bare Cu(110) facet, reaction MoCl5 → MoCl4* + Cl* (dissociative adsorption), 1.08 nm² surface cell
functional: r2SCAN+rVV10
remark: this method missed its lab check on barriers
activation barrier (from the adsorbed state): 0.30 eV
transition-state energy (relative to the separated reactants): -4.92 eV
reverse barrier: 0.81 eV

Mo(111) with adsorbed Al(CH3)2Cl
functional: detailed balance with unit sticking on optB88-vdW//rev-vdW-DF2
remark: the same calculation in rev-vdW-DF2 missed its lab check on binding energies
log10 of the desorption rate constant in s⁻¹ (200 °C): -14.4
log10 of the desorption rate constant in s⁻¹ (300 °C): -8.6
log10 of the desorption rate constant in s⁻¹ (400 °C): -4.7

uncovered (0001) face of ruthenium, C atom (in C3H7Cl2Si; bonded to 3 H and C) of reacted Si(nPr)Cl3 (split into C3H7Cl2Si (on Ru) and Cl (on Ru)), adsorbate coverage of 0.99 per nm²
functional: r2SCAN ΔSCF on r2SCAN+rVV10 geometries
remark: not checked against measurements; other products may be lower
initial-state part of the C 1s shift (relative to C bonded to 3 H and C in gaseous Si(nPr)Cl3, after adding the adsorbate-free surface's work function): 0.38 eV

arsenic–cadmium neutral-atom pair in isolation, CM-frame energies, classical scattering off the repulsive wall of the lowest electronic state found
functional: scalar-relativistic ωB97M-V
remark: not checked against measurements
momentum-transfer cross section (at 100 eV): 4.54 Å²
momentum-transfer cross section (at 300 eV): 2.94 Å²
momentum-transfer cross section (at 1000 eV): 1.63 Å²
momentum-transfer cross section (at 3000 eV): 0.852 Å²

B-Nb2O5 (C2/c, No. 15), arsenic at an interstitial site (As_i)
functional: r2SCAN meta-GGA
distance from the As atom to its nearest neighbour, O (charge +5): 1.79 Å
distance from the As atom to its nearest neighbour, O (charge +3): 1.93 Å
distance from the As atom to its nearest neighbour, O (charge -1): 1.99 Å

Si30B8O72 glass (a borosilicate with cation ratio B:Si = 4:15), reaction B-O + HF → B-F + H-O of one molecule with one B-O bond, at one 1.37 Å bond of the attacked BO3 unit, selected for low transition-state energy, the leaving O bridging 1 B and 1 Si at an angle of 125°
functional: PBE0-D3(BJ) on r2SCAN+rVV10 geometries
remark: barely checked against measurements; the glass is a bond-switching model; probably about 0.2 eV too low, to judge by coupled cluster on molecules; the attacked bond doesn't fully break
transition-state energy (relative to the free gas and the empty glass): 0.54 eV
activation barrier (from the molecule's lowest state beside the bond): 0.93 eV

elementary step SiH2Cl2* + * → SiHCl2* + H* on Ni(111)
functional: optB88-vdW//rev-vdW-DF2
remark: the same calculation in rev-vdW-DF2 missed its lab check; it probably has a faster way to split; no saddle, as the path falls straight to the products; a reactant or product has no intact minimum
energy of the proposed path's top relative to the gas-phase reactant: -1.53 eV

amorphous mixed oxide of indium, gallium and zinc in the atomic proportions 1:3:6, In atom (with a share of the trapped electrons; neighbours O at 2.19, 2.19, 2.25, 2.25 and 2.28 Å; nearest metal Zn at 3.01 Å; 3.05 Å from the defect) at interstitial H (charge -1; as a hydroxyl; nearest metals Ga at 2.3 Å, Zn at 2.4 Å, Zn at 2.7 Å, Zn at 2.8 Å and In at 3.0 Å)
functional: r2SCAN ΔSCF
remark: not checked against measurements; a learned potential made the glass; metals trap two of the electrons, and in HSE06 such forms are almost never as stable as charge +1; without the cell's charged background, about 0.2 eV higher per unit of positive charge
core-level In 3d binding-energy shift (relative to its element's mean in the defect-free film): -0.40 eV

N on O's site in amorphous InGaZnO4 of low density (4.75 g/cm³), at an O site originally bonded to Ga at 1.83 Å, Ga at 1.85 Å, Zn at 1.90 Å
functional: r2SCAN meta-GGA
remark: a learned potential made the glass; not checked against measurements, and a related check on crystals missed; a single hole may be bound too weakly; one site in one model; includes a lasting rearrangement of the glass
transition level below conduction band (+1/0): 1.29 eV
transition level above valence band (+1/0): 0.21 eV

gas-phase dissociative ionization e⁻ + InH2(NMe3) → InH2⁺ + NMe3 + 2 e⁻
functional: CCSD(T)//ωB97X-D3(BJ)
remark: not checked against measurements
thermochemical threshold energy at 0 K: 7.52 eV

beta-Si3N4, gold at an interstitial site (Au_i)
functional: r2SCAN with HSE06 band edges
remark: a lower state may be missing; a charge may not be stable
zero phonon line (hole capture at charge 0): 3.19 eV
relaxation energy (hole capture at charge 0): 0.92 eV
mean phonon energy (hole capture at charge 0): 74 meV
lower bound on the Huang Rhys factor (hole capture at charge 0): 12.5
classical barrier to nonradiative capture (hole capture at charge 0): 1.40 eV
emission width at 300 K (hole capture at charge 0): 0.65 eV

gas-phase EI fragmentation GeClBr + e⁻ → [GeCl]⁺ + Br + 2e⁻
functional: B2GP-PLYP-D3(BJ)//ωB97X-D3(BJ)
remark: not checked against measurements
thermochemical threshold energy at 0 K: 10.81 eV

PSG with a 1:8 P:Si atomic ratio (modeled as Si32P4O74), reaction P-O + H2O → P-OH + H-O of one molecule with one P-O bond, at one 1.58 Å bond picked for a low transition state and for a low product, with the attacked P bonded to 4 O, and the leaving O to 1 P and 1 Si at an angle of 147° to the bond
functional: transition-state theory on r2SCAN+rVV10
remark: not checked against measurements; the glass is a bond-switching model; the highest of 2 saddles; the H passes by way of another atom; a higher saddle may lie on the way; no tunnelling or back reaction
log10 of the prefactor in s⁻¹ (including the zero-point term, 25 °C): 14.1
log10 of the rate constant in s⁻¹ (once the molecule is beside the bond, 400 °C): 3.6
log10 of the rate per bond in s⁻¹ (in equilibrium with the gas at 1 bar, 400 °C): -0.3
log10 of the prefactor in s⁻¹ (including the zero-point term, 400 °C): 13.1
log10 of the rate constant in s⁻¹ (once the molecule is beside the bond, 900 °C): 7.3
log10 of the rate per bond in s⁻¹ (in equilibrium with the gas at 1 bar, 900 °C): 2.1

gas-phase ion-pair formation e⁻ + GaMe(OH)2 → Ga(OH)2⁻ + CH3⁺ + e⁻
functional: r2SCAN-D4//ωB97X-D3(BJ)
remark: not checked against measurements
thermochemical threshold energy at 0 K: 11.18 eV

a-SiO2 with an OH site density of 4.1 sites/nm², reaction O-H* + MoCl5 → O-MoCl4* + HCl at a full inhibitor layer of pinacolborane (bound by HBpin + H* → BC6H12O2* + H2; 2.8 per nm²), less one molecule per cell,, 1.45 nm² surface unit cell, gas-phase pressure of 10 Pa
functional: transition-state theory on optB88-vdW//r2SCAN+rVV10
remark: not checked against measurements; one patch of a glass that a learned potential made; the slab has a lower form; with estimated vibrations
Arrhenius activation energy of the reaction from the adsorbed state (400 °C): 1.02 eV
log10 of the rate constant of the reaction from the adsorbed state in s⁻¹ (400 °C): 4.5
log10 of the reverse rate constant in s⁻¹ (400 °C): 8.4
Arrhenius activation energy of desorption of the gaseous product (400 °C): 0.34 eV
log10 of the rate constant of desorption of the gaseous product in s⁻¹ (400 °C): 11.7
log10 of the reaction probability per collision (400 °C): -5.8

CN* → C* + N* on the Al-terminated (110) surface of Al3Ti
functional: r2SCAN+rVV10//rev-vdW-DF2
remark: not checked against measurements
reaction energy (each species adsorbed separately): -0.45 eV

N segregant at the coincidence interface between Mo(110) and β-Si3N4(0001), ground-state solute site, one solute per 1.05 nm² of interface, lattice-matched at 15:2 surface cells with a 19.5° twist, Si3N4 strained by 3.6% and 1.5%
functional: r2SCAN meta-GGA
remark: an idealized interface, with no sites tried inside the Si3N4
shortest N-Mo distance from the solute: 1.95 Å
Bader charge of the N solute: -1.46 e
Hirshfeld magnetic moment of the N solute: 0.00 μB
Voronoi volume of the N solute: 10.6 Å³

bare (010) surface of NiSi (space group Pnma, b < a and b < c), C atom (bonded to 3 H and Ga; one of 2 alike) of intact adsorbed GaMe3, adsorbate coverage of 0.89 per nm²
functional: RPBE ΔSCF on r2SCAN+rVV10 geometries
remark: not checked against measurements; the thin slab distorts; the surface is metastable, as it has a lower form; at best metastable, as a reacted form is lower
core-level C 1s binding-energy shift (relative to C bonded to 3 H and Ga in gaseous GaMe3, after adding the adsorbate-free surface's work function): -1.80 eV

interface model of orthorhombic Hf0.5Zr0.5O2(100) on a-SiO2, Zr atom (bonded to 1 H at 1.97 Å and 7 O at 2.03 to 2.38 Å; bonded to the added H; 1.0 Å into the orthorhombic Hf0.5Zr0.5O2 from the interface) at interstitial H (charge -1; 1.1 Å into the orthorhombic Hf0.5Zr0.5O2 from the interface) in a stack
functional: PBEsol ΔSCF on HSE06 geometries
remark: atoms' shifts narrowly missed their lab check; one small model of the interface; the alloy is an ordered stand-in
core-level Zr 3d binding-energy shift (relative to the mean line inside the orthorhombic Hf0.5Zr0.5O2 without the defect): -0.61 eV
initial-state part of the Zr 3d shift (relative to the mean line inside the orthorhombic Hf0.5Zr0.5O2 without the defect): -0.61 eV
final-state (screening) part of the Zr 3d shift (relative to the mean line inside the orthorhombic Hf0.5Zr0.5O2 without the defect): 0.00 eV

monoclinic HfO2 (P21/c), interstitial Mo, charge +1, spin 1/2, about C1 symmetry
functional: HSE06 hybrid DFT
net spin on all the Hf atoms: 0.03 electrons
net spin on all the Mo atoms: 0.78 electrons
net spin on all the O atoms: 0.19 electrons

bromine–iodine neutral-atom pair in isolation, lowest-lying state found, central collision (b = 0), energy in the centre-of-mass frame
functional: scalar-relativistic LDA
remark: not checked against measurements
distance of closest approach (at 1 eV): 1.941 Å
distance of closest approach (at 3 eV): 1.867 Å
distance of closest approach (at 10 eV): 1.707 Å
distance of closest approach (at 30 eV): 1.491 Å
distance of closest approach (at 100 eV): 1.201 Å
distance of closest approach (at 300 eV): 0.933 Å

the fourth transition state in the aqueous cleavage of the Si-N bond of Si(NHSiH3)(NH2)2-NH2 (a cluster model of silicon nitride) by water, 3 further explicit waters, in pure water, associative path; at this point: Si-N breaks
functional: ωB97M-V/SMD//B3LYP-D4
Si-N Wiberg bond order (bond to the leaving group): 0.13
intrinsic atomic orbital charge on the central Si: 1.76 e
intrinsic atomic orbital charge on the leaving N: -0.83 e

amorphous In-Ga oxide (In:Ga = 1:1), O atom (bonded to 2 In and 1 Ga; 3.09 Å from the defect) at an O vacancy (charge +2; the missing O was bonded to 2 In and 1 Ga; nearest metals In at 2.2 Å, In at 2.4 Å, Ga at 2.8 Å, Ga at 3.1 Å and Ga at 3.4 Å)
functional: r2SCAN meta-GGA
remark: not checked against measurements; a learned potential made the glass; includes a lasting rearrangement of the glass; without the cell's charged background, about 0.2 eV higher per unit of positive charge; with the core hole its sign may differ
initial-state O 1s binding-energy shift (relative to its element's mean in the defect-free film): 0.10 eV
initial-state O 1s binding-energy shift (relative to the same atom without the defect): 0.40 eV

[GeF5(H2O)]⁻ anion in water, octahedral coordination, spin singlet
functional: ωB97M-V/SMD//B3LYP-D4 with 12 explicit outer waters
total intrinsic atomic orbital charge on the outer waters: 0.03 e